First-principles data

1. adsorbed SiF$_4$ on a bare α-Al$_2$O$_3$ (0001) surface, undissociated, 0.73 molecules/nm²: r2SCAN+rVV10 (remark: partly dissociated, with a bond stretched by over 18%; a bond of the surface opens) deformation energy of the surface 1.95 eV, deformation energy of the adsorbate 4.45 eV, interaction energy of the deformed adsorbate and surface -8.70 eV, nonlocal dispersion term of the adsorption energy -0.27 eV, zero-point energy change on adsorption 0.04 eV, highest harmonic wavenumber of the adsorbate 1007 cm-1
2. ClF$_3$ adsorbed on Si$_{0.5}$Ge$_{0.5}$(100) with OH on the Si and H on the Ge of each dimer, on alternate sides of the row, undissociated, 0.82 molecules/nm²: r2SCAN+rVV10 (remark: one random arrangement of the alloy; at best metastable, as a reacted form is lower in r2SCAN+rVV10) deformation energy of the surface 0.33 eV, deformation energy of the adsorbate 0.53 eV, interaction energy of the deformed adsorbate and surface -1.71 eV, nonlocal dispersion term of the adsorption energy -0.16 eV, zero-point energy change on adsorption 0.00 eV, highest harmonic wavenumber of the adsorbate 553 cm-1